Simulation summary

Compound, Case, Theory, Remark, Lowest-energy charge state throughout the gap of In2O3 (bixbyite) [e]
Si-for-In substitution with H introduced near the bixbyite In2O3(001)/amorphous Al2O3 heterointerface, 3.7 Å into the bixbyite In2O3 from interface 1, HISS, one site in one model; shallow levels aren't counted, 2